We ran LDA on Hf3Nb2Te10 (P-3m1) (remark: doubtful: it includes the strain energy of another functional's geometry) and found that its ΔH$_{f}$ is -0.6 eV/atom. When 3C-SiC (+3.6% strain applied along the [110] axis) is calculated with PBEsol, the computed band gap is 0.9 eV. When unstrained SiC (cubic, F-43m) is measured, the band gap is 2.39 eV (300 K). When LiMgBO$_{3}$ (C2/c) is calculated with PBE0@PBE, the computed direct band gap is 7.307 eV. When WO3 (P-421m) (+1% uniaxial strain along [110]) is calculated with HSE06@PBE, the computed band gap is 3.0 eV. As measured, unstrained WO3 (P21/c) has a band gap of 2.76 eV.